AuLaO2 in R-3m, No. 166 by HSE → calculated minimum direct energy gap 3.82 eV
RhSeI in P3m1 by HSE → calculated minimum direct energy gap 1.59 eV, calculated band-gap energy (incl. SOC) 0.63 eV
Bi2Ag3Cs3 in R-3m, No. 166 by HSE → calculated minimum direct energy gap 1.88 eV
AgK3O in Pm-3m, No. 221 by HSE → calculated minimum direct energy gap 1.49 eV, crystallographic density D_x 2.63 g cm⁻³, energy above the convex hull of competing phases 48 meV/atom
Ta2CN2 in R-3m by r2SCAN+rVV10 → calculated minimum direct energy gap 0.84 eV
Hg2PtF6 in R-3 by HSE → calculated minimum direct energy gap 3.80 eV
Ti3Sr2O8 in C2/m, No. 12 by HSE → calculated minimum direct energy gap 4.66 eV
Lu2TlAsSe2 in P-3m1, No. 164 by HSE → calculated minimum direct energy gap 2.19 eV
CrCuLa2O6 in R-3, No. 148 by r2SCAN+rVV10 → calculated minimum direct energy gap 0.32 eV
MnLiSb in P4/nmm, No. 129 by r2SCAN+rVV10 → calculated minimum direct energy gap 1.09 eV
TaAgLu2O6 in R3, No. 146 by r2SCANh → calculated minimum direct energy gap 4.36 eV, crystallographic density D_x 9.31 g cm⁻³
ZnRbP in P63/mmc, No. 194 by LAK → calculated minimum direct energy gap 1.28 eV
RaLaCo2O5 in C2/m by r2SCAN+U → calculated minimum direct energy gap 1.61 eV
NbCsI3 in P63/mmc, No. 194 by HSE → calculated minimum direct energy gap 2.37 eV, crystallographic density D_x 4.89 g cm⁻³
UO5Se in P21/m, No. 11 by GGA-PBE → calculated minimum direct energy gap 1.90 eV
VNi5O8 in F-43m, No. 216 by r2SCAN+U → calculated minimum direct energy gap 1.09 eV
SnRb2I6 in Fm-3m, No. 225 by HSE → calculated minimum direct energy gap 0.69 eV
SnIn3TeBr3 in Pmm2, No. 25 by HSEsol → calculated minimum direct energy gap 0.92 eV, crystallographic density D_x 5.65 g cm⁻³
Tl2AuNbO4 in C2/m by HSE → calculated minimum direct energy gap 3.03 eV
BeRbB3O6 in R3, No. 146 by HSE → calculated minimum direct energy gap 7.35 eV
CsAc2CuS4 in Cmcm by HSE → calculated minimum direct energy gap 2.23 eV
SrMn2O4 in I41/a by r²SCAN → calculated minimum direct energy gap 2.35 eV
CuAgCl2 in I-42d, No. 122 by GGA-PBE → calculated minimum direct energy gap 0.31 eV
arsenopyrite-type RuSbTe by HSE → calculated minimum direct energy gap 1.27 eV; vs experiment: band gap = 0.5 eV